First-principles data

ScMgZnSn (Pmmm) was studied in r2SCAN, where its unscreened Drude plasma frequency ħω_p equals 5.14 eV, its lowest bare plasma energy over all polarisations equals 4.84 eV, its energy of the lowest plasmon mode equals 13.81 eV, its solar absorptivity of the opaque material equals 41 %, its visible transmittance T<sub>vis</sub> at a film thickness of 10 nm equals 17 % and its spectral extent of optical hyperbolicity equals 0.00 eV.